According to HSE06-D3//r²SCAN+rVV10, NH3 adsorbed on bare β-Si3N4(0001) (coverage 0.67 per nm², intact) (remark: not checked against measurements; the surface is metastable, as it has a lower form) has an adsorbate binding energy Eb (more negative = stronger binding) of -2.97 eV. According to vdW-DF2, W(NtBu)2(NMe2)2 adsorbed on bare NiSi(010), in the setting Pnma, whose b is the shortest axis (coverage 0.44 per nm², intact) (remark: not checked against measurements; partly dissociated, with a bond stretched by over 18%; the thin slab distorts; the surface is metastable, as it has a lower form) has an adsorbate binding energy Eb (more negative = stronger binding) of -1.20 eV.